Computed values

According to HISS, the monoclinic BeZn3SeTe3(010) surface [Cm, no. 8] (6.2 Å thin film) has a computed bandgap energy of 3.03 eV.

According to r2SCAN+SOC, the S_{N} defect (site 2 of 6) in monoclinic Hf6ZrCN6 [Cm, no. 8] (1/18 substitution) has a density of states within about 0.4 eV of the Fermi energy of 0.278 states/eV per atom.

At the optPBE-vdW level, the orthorhombic LaPTe(010) surface [Pnma, no. 62] (8.0 Å thin film) shows a computed bandgap energy of 0.16 eV.

According to r2SCAN+SOC, the orthorhombic Ba2GaAsP(100) surface [Pmmn, no. 59] (8.6 Å thin film) (remark: doubtful: it includes the strain energy of another functional's geometry) has a surface formation energy of 0.33 J m-2.